Calculations on TaRh2Ga [No. 123] with r²SCAN yield a lattice constant a of 2.883 Å and a lattice constant c of 6.993 Å.